Simulation summary

| crystal | space group | case | functional | remark | result |
|---|---|---|---|---|---|
| monoclinic HfO2 | P21/c | Ba on Hf's site next to Nb on Hf's site, in its lowest form at each charge | DFT-HSE06 | the pair may not be bound; not checked against measurements | charge-state transition level (3−/2−) referenced to the VBM 5.06 eV; dε(-2/-3)/dP, referenced to the VBM 27 meV/GPa; rate of change with pressure of E$_{C}$ − E$_{T}$ for the (-2/-3) level -27 meV/GPa |
| P solute at the fcc Ir Σ7 (321)[$\bar{1}$11] STGB | - | Ir-site substitution, solute areal density 3.62 nm⁻² | DFT-r2SCAN | the solute changed the boundary's structure | shortest P–Ir interatomic distance 2.33 Å; net Bader charge of the P solute atom 0.25 e; normal expansion relative to the clean grain boundary 0.00 Å |
| Ga-Zn-O in the amorphous phase (Ga:Zn at. ratio 5:1) | - | Ga atom (bonded to 6 O; 3.70 Å from the defect) at an O vacancy with one H 2.0 Å away (charge -1; as H on metal; the missing O was bonded to 3 Ga; the metals nearest to the vacant site are Ga at 1.2 Å, Ga at 1.5 Å, Ga at 2.9 Å, Ga at 3.3 Å and Ga at 3.5 Å) | DFT-r2SCAN | such values missed their lab check; a learned potential made the glass; metals trap two of the electrons; includes a lasting rearrangement of the glass | ⁷¹Ga quadrupole coupling C_Q (eQV_zz/h) -18.6 MHz; quadrupole asymmetry parameter η 0.07 |
| amorphous In-Zn oxide (In:Zn = 5:1) | - | In atom (bonded to 5 O; 3.09 Å from the defect) at interstitial H (charge +1; as a hydroxyl; nearest metals Zn at 2.5 Å, Zn at 2.5 Å, In at 2.7 Å, In at 2.7 Å and In at 2.8 Å) | HSE06 on r2SCAN geometries | such values missed their lab check, which had only other elements; a learned potential made the glass | C_Q(¹¹⁵In) -261 MHz |
| β-silicon nitride | - | Ir substitutional on Si, charge 0, spin 1/2, about Cs symmetry, nucleus: N with 2 Si at 1.73 Å and 1 Ir at 2.03 Å, 2.03 Å from the atom with the most spin | r2SCAN on HSE06 geometries | in a test radical the isotropic part was over 25% off the all-electron value | isotropic part of the nitrogen-14 hyperfine tensor 1.70 MHz; dipolar hyperfine coupling T of ¹⁴N (A∥ = A$_{iso}$ + 2T) 2.90 MHz |
| Ni(111) (clean surface) | - | ordered monolayer of the thiol C6H6S (R-SH → RS* + ½ H2, R = phenyl), 3.21 molecules/nm², 1 per cell | BEEF-vdW on rev-vdW-DF2 geometries | this kind of calculation missed its lab check; such changes were mostly too negative; a ring has leant over, and binds through its carbons | work-function modification Δϕ due to the coating -1.42 eV |
| CH2 adsorbed on Mo(110) precovered with 1.7 PhEt per nm² | - | 1.75 nm² cell, PhEt: ethylbenzene | r2SCAN+rVV10//rev-vdW-DF2 | the same calculation in rev-vdW-DF2 missed its lab check on clean surfaces; the search may have missed a lower arrangement of the layer | formation energy (reference species: CH$_{4}$(g), H$_{2}$(g)) 0.18 eV |
| CH$_{3}$CH$_{2}$OH* dissociation to CH$_{3}$CH$_{2}$O* + H* on Cl/Ru(0001) with 5.9 Cl atoms/nm² | - | periodic surface cell of 1.02 square nanometres | harmonic transition-state theory on rev-vdW-DF2 | this method missed its lab check on clean surfaces' barriers | log10 k$_{fwd}$ (s⁻¹) at 200 °C 4.9; log10 k$_{fwd}$ (s⁻¹) at 300 °C 6.3; log10 k$_{fwd}$ (s⁻¹) at 400 °C 7.3; log10(k$_{rev}$/s⁻¹) at 300 °C, per site at unit coverages 6.2 |
| Si$_{2}$N$_{2}$O (amorphous) | - | reaction Si-O + H2S → Si-SH + H-O of one molecule with one Si-O bond, one representative site, d(Si–O) = 1.61 Å, ∠Si–O–Si = 163°, attacked Si bound to 1 O + 3 N, leaving O to 2 Si | PBE0-D3(BJ) on r2SCAN+rVV10 geometries | the same calculation in r2SCAN+rVV10 missed its lab check on reaction energies; a learned potential made the glass; other bonds change too | ΔE$_{r}$ with respect to the isolated gas molecule and the empty glass host (exothermic if < 0) 2.56 eV |
| 4H-SiC:Mg (P63mc, [Mg] = 3.0×10²¹ cm⁻³, 6.25% of C sites) | - | periodic array of neutral dopants, site beside 4 Si (quasi-cubic), at the undoped r2SCAN lattice, site symmetry 1, no spin-orbit coupling | TASK on r2SCAN geometries | not checked against measurements; the structure may be peculiar to so small a cell; another form is close in energy, and other methods may prefer it | ratio of doped to undoped valence-band velocity, folding-corrected, at the level for one hole per dopant 0.75; unfolded VB spectral weight retention at the one-hole-per-dopant level 61 %; fraction of valence-band states on Mg at the Fermi energy set by one hole per dopant 0.1 %; pre-doping valence-band weight on the substituted host atom at the energy reached by one hole per dopant 4.4 % |
| α-cristobalite SiO2(101) with 4.9 single silanols per nm² | - | surface O atom (bonded to H and Si, and to Ni of the adsorbate; donating an H bond to O; 0.1 Å below the adsorbate-free surface's top heavy atom) beside the adsorbed product of the step O-Ni(acac)* + N2H4 → O-Ni(NHNH2)* + Hacac (earlier: Ni(acac)2 binds at O-H and loses acac as Hacac), coverage 0.61 per nm² | r2SCAN on r2SCAN+rVV10 geometries | the product may have lower forms | ground-state q$_{Bader}$(O) -1.45 e; final-state partial charge on O from Bader analysis, including the charge of the core hole -0.91 e |
| adsorbate-free W (110) facet | - | surface W atom (bonded to 10 W, and to O and C of the adsorbate; level with the adsorbate-free surface's top heavy atom; one of 2 alike) beside reacted COS (split into CO (on W) and S (on W)), θ = 0.88 nm⁻² | RPBE ΔSCF on r2SCAN+rVV10 geometries | its lab check passed, but had no case like this; other products may be lower | W 4f7/2 binding energy (referenced to the Fermi level, calibrated to one measured line) 31.31 eV; XPS chemical shift of W 4f7/2 from the substrate component -0.08 eV |
| wurtzite ZnO | P63mc | Rh on Zn's site, charge +1, spin 1, about C3v symmetry | r2SCAN on HSE06 geometries | - | total spin population on the O atoms 0.55 electrons; total spin population on the Rh atoms 1.40 electrons; total spin population on the Zn atoms 0.06 electrons |
| Si(111), with one OH on each top Si atom | - | ordered monolayer of the aminosilane C12H29NSi (O-H* + R-SiMe2(NMe2) → O-SiMe2R* + HNMe2, R = octyl) | rev-vdW-DF2 | this kind of calculation missed its lab check; at one density or more, includes a rearrangement of the surface | optimal packing density among 2.23, 2.61 and 3.13 (lowest energy per molecule) 2.61 molecules/nm² |
| clean anatase TiO$_{2}$(101) surface | - | ordered monolayer of the carboxylic acid C12H24O3 (R-COOH → RCOO* + H*, R = 11-hydroxyundecyl, H* on a surface anion), 5.17 molecules/nm², 2 per cell | optB88-vdW on rev-vdW-DF2 geometries | not checked against measurements | monolayer formation energy per molecule from the uncoated substrate and the vapor (negative values favorable) -2.73 eV |
| gaseous Rh(CO)4 | - | name: tetracarbonylrhodium | G0W0@ωB97X-D3(BJ)//ωB97X-D3(BJ) | not checked against measurements | ionisation energy of occupied level 7, counted from the highest, degenerate levels grouped 16.2 eV; ionisation energy of occupied level 8, counted from the highest, degenerate levels grouped 16.2 eV; ionisation energy of occupied level 9, counted from the highest, degenerate levels grouped 16.5 eV; ionisation energy of occupied level 10, counted from the highest, degenerate levels grouped 16.6 eV; ionisation energy of occupied level 11, counted from the highest, degenerate levels grouped 16.9 eV; ionisation energy of occupied level 12, counted from the highest, degenerate levels grouped 19.2 eV |
| molybdenum segregated at the Rh(111)∥N-terminated wz-AlN(000$\bar{1}$) coincidence interface | - | on the most strongly compressed Rh site, 0.75 nm²/solute, 4:3 matched surface cells, rotated 30°, AlN strained by -0.1%/-0.1% | DFT-r2SCAN | not checked against measurements; an idealized interface, with no sites tried inside the AlN | E$_{seg}$ relative to a substitutional site in bulk Rh (negative if bound) 0.13 eV |
| Ru(C6H6)(chd) adsorbed on Al-terminated RuAl(100) precovered with 1.9 CH3CH(CH2)CH3 per nm² | - | 1.61 nm² cell, chd: 1,3-cyclohexadiene | rev-vdW-DF2 | - | Bader net charge Q$_{ads}$ -1.48 e; adsorption-induced work function change -0.07 eV; highest-frequency harmonic mode of the adsorbate 3066 cm^-1 |
| monoclinic zirconium oxide | P2$_{1}$/c | defect pair of an O monovacancy and a Ta substitutional on Zr, charge +1, on the O site with 4 Zr at 2.15 to 2.27 Å, atom: Ta with 6 O at 1.94 to 2.24 Å, part of the defect | HSE06 ΔSCF on r2SCAN geometries | such values missed their lab check, which had only other elements; the frozen core may make Ta's shifts 10 to 20% too large | Ta 4f binding energy minus that of tantalum substituting for zirconium in charge state +1 -1.21 eV |
| TaB2 | P6/mmm | Ge migration by the vacancy mechanism, on Ta's site, paired with a vacancy of Ta | RPBE on r2SCAN geometries | the same calculation in r2SCAN missed its lab check | extrinsic diffusion activation energy (fixed vacancy concentration) 4.41 eV |
| NbAl3 | I4/mmm | D022 structure, under a constant hydrostatic pressure of 4 GPa, in tension along [100], other stresses relaxed, stress and strain counted from the hydrostatic state | DFT-r2SCAN | past the first instability in r2SCAN | min. Nb-Al distance at max. stress (neighbors defined at zero strain) 2.76 Å; maximum Nb–Al bond length at peak stress (bonds as defined in the unstrained crystal) 3.06 Å; shortest Al–Al bond length at peak stress among bonds present in the unstrained crystal 2.79 Å; max. Al-Al interatomic distance at max. stress (zero-strain neighbor list) 3.03 Å |
| NbCl$_{5}$ adsorbed on Nb-precovered (16.9 nm⁻²) Si-terminated NbSi$_{2}$(10$\bar{1}$2) | - | periodic surface cell of 1.53 square nanometres | optB88-vdW//rev-vdW-DF2 | the same calculation in rev-vdW-DF2 missed its lab check on clean surfaces; the surface itself rearranges; the layer rearranges into a lower form than its reference; an adsorbed state may be short-lived; it may split as it lands; the layer is metastable | adsorbate binding energy (negative = attractive) -6.81 eV |
| hydroxylated MgO(111), with 13.1 bridging OH per nm² | - | Cl atom (bonded to Zr; accepting an H bond from O; one of 4 alike) of intact adsorbed ZrCl4, coverage 1.09 per nm² | HSE06 ΔSCF on r2SCAN+rVV10 geometries | its lab check passed, but had no case like this | binding energy E$_{b}$ of the chlorine 2p3/2 level with respect to the vacuum level of the surface without adsorbates (calibrated to one measured line) 200.60 eV |
| gas-phase protonolysis TS for SiCl(NH$_{2}$)$_{3}$ + NH$_{3}$ → Si(NH$_{2}$)$_{4}$ + HCl | - | spin multiplicity 1, reaction step 2/2 | ωB97X-D3(BJ) | - | magnitude of ν$_{imag}$ 250 cm^-1; Σq_Hirshfeld (atoms of reactant 1) -0.15 e |
| amorphous Ga-Zn oxide (Ga:Zn = 1:5) | - | Zn atom (bonded to 4 O; 3.45 Å from the defect) at interstitial H (charge +1; as a hydroxyl; nearest metals Zn at 2.4 Å, Zn at 2.5 Å, Zn at 2.5 Å, Zn at 2.6 Å and Zn at 2.6 Å) | DFT-r2SCAN | such values missed their lab check; a learned potential made the glass | ⁶⁷Zn quadrupole coupling C_Q (eQV_zz/h) 30.1 MHz; quadrupole asymmetry parameter η 0.36 |
| romarchite (stannous oxide) | - | defect pair of the H interstitial and the H interstitial, charge +2, C1 symmetry, local vibrational mode: the highest of 6, mainly a stretch of O-H | DFT-r2SCAN | the structure may be metastable in r2SCAN | isotope shift of the harmonic frequency on replacing both H atoms of the defect with D -919.4 cm^-1; harmonic H/D frequency ratio with both H atoms of the defect replaced by D 1.373; harmonic wavenumber shift Δν for ¹⁸O-for-¹⁶O substitution at one oxygen atom 0.98 Å from the defect's hydrogen -11.3 cm^-1 |
| COOH* dissociation into CO* + OH* on the silicon-terminated (210) surface of HfSi (b < c < a setting) | - | - | optB88-vdW//rev-vdW-DF2 | not checked against measurements | Δ$_{r}$E for separately adsorbed species -1.12 eV |
| 2H-aluminum nitride | - | defect pair of a N monovacancy and a Zn substitutional on Al, charge -2, atom: Al with 3 N at 1.90 to 1.94 Å and 1 Zn at 2.62 Å, 1.9 Å from the defect | r2SCAN ΔSCF | such values missed their lab check, which had only other elements | Al 2p core-level binding energy shift from the defect-free crystal -1.79 eV; initial-state term of ΔE$_{B}$(Al 2p) (defective minus perfect crystal) -1.09 eV; final-state contribution to the Al 2p core-level shift relative to the perfect crystal -0.70 eV |
| theta-aluminium oxide | C2/m | defect pair of a N substitutional on O and a F substitutional on O, charge +1, spin 1/2, on the O site with 3 Al at a mean 1.83 Å and the O site with 3 Al at a mean 1.79 Å, about C1 symmetry, nucleus: Al with 4 O at 1.86 to 1.99 Å and 1 N at 1.88 Å, 1.88 Å from the atom with the most spin | r2SCAN on HSE06 geometries | the isotropic part lacks core polarization | a$_{iso}$(²⁷Al) -35.1 MHz; b(²⁷Al) = (A$_{∥}$ − A$_{iso}$)/2 -0.55 MHz |
| amorphous InGaZnO4 (cooled at 270 K/ps) | - | O atom (neighbours Zn at 2.05 Å (which has 4 O), In at 2.13 Å (5 O), In at 2.14 Å (5 O), In at 2.24 Å (5 O)), defect-free, quenched sample 8, 1 eV broadening, energy scale calibrated to ZnO's measured peak | r2SCAN with half a core hole | not checked against measurements; a learned potential made the glass | X-ray absorption cross-section σ at O K-edge peak 1 of 3 1.27 Mb; O K-edge XANES peak height (absolute cross section, 2nd of 3 peaks) 0.89 Mb; O K-edge XANES peak cross-section (peak 3 of 3) 0.62 Mb |
| V_O near the HfSiO$_{4}$/Si(001) interface | - | 1.2 Å on the HfSiO$_{4}$ side of interface 2, the lower Si(001)/HfSiO$_{4}$ interface, site bonded to 1 Hf, 1 Si | DFT-HSE06 | one site in one model | spin-only total magnetic moment of the supercell, charge state 0 0.00 μB; min. Si-Hf distance across vacancy (charge state 0) 3.11 Å |
| the transition state of the gas-phase protolysis RuCl4 + HCOOH → Ru(HCOO)Cl3 + HCl | - | triplet path | ωB97X-D3(BJ) | - | distance between the Ru and Cl atoms of the bond being broken 2.51 Å; Mayer bond order of the scissile ruthenium–chlorine bond 0.49; distance between the H and O atoms of the bond being broken 1.60 Å; Mayer bond order of the scissile hydrogen–oxygen bond 0.13; forming Ru–O bond length 2.02 Å; MBO of the forming Ru–O bond 0.72 |